DFT results

| Formula | Space group | Case | Method | Remark | Result |
|---|---|---|---|---|---|
| Fe6InSi | R-3m | - | PET-OMat-S (machine-learned potential) | without LO-TO splitting | top zone-centre optical mode 371 cm^-1 |
| cabriite (Pd2CuSn) | - | - | LDA | - | calculated E_gap 0.00 eV |
| InGe2Te3 | Immm, orthorhombic | +3% biaxial strain in the (001) plane | LDA | - | density of states within about 0.2 eV of the Fermi energy 0.418 states/eV per atom |
| sodium hexachloropalladate | R-3, rhombohedral | - | rev-vdW-DF2 | - | m_e* 1.85 m₀ |